[r2SCAN+U] CoGa2F9 (C2/m): F 2p orbital occupancy per atom = 5.6, occupied F 2p band center relative to the valence band maximum = -2.07 eV
[DFT-r2SCAN] monoclinic intermetallic SrMg₁₁Ni (C2/m): Ni 3d orbital occupancy per atom = 9.1, centre of gravity of the occupied Ni 3d states with respect to the Fermi energy = -1.31 eV
[DFT-r2SCAN] rhombohedral Na₄Cr₃NpS₈ (sodium chromium neptunium sulfide) (R3̄m): Cr 3d orbital occupancy per atom = 4.6, occupied Cr 3d band center relative to the valence band maximum = -3.08 eV, Np 6d orbital occupancy per atom = 2.2, Np 5f orbital occupancy per atom = 4.1, occupied Np 5f band center relative to the valence band maximum = -0.69 eV, S 3p orbital occupancy per atom = 4.8
[DFT-r2SCAN] orthorhombic intermetallic Sc₄ZrIn (Pmmm): In 5p orbital occupancy per atom = 2.7, centre of gravity of the occupied In 5p states with respect to the Fermi energy = -2.05 eV